Computed values

formula, space group, functional, ΔH_f [eV atom⁻¹]
Ba4Ge3O10, Cmce, r2SCANh, -2.52
La₂NCl, #166, DFT (r2SCAN), -1.85
chalcopyrite magnesium silicon phosphide, -, DFT (r2SCAN), -0.53
RbDy₂Ag₃Te₅, #63, r2SCAN+rVV10, -1.03
RhIr₅, #123, r2SCAN+rVV10, -0.01
Tutton salt Rb₂Cu(SO₄)₂·6H₂O, -, r2SCAN+U+rVV10, -1.38
yttrium scandate, #62, hybrid DFT (HSE06), -3.70
HfCuGe, I4/mmm, DFT (r2SCAN), -0.55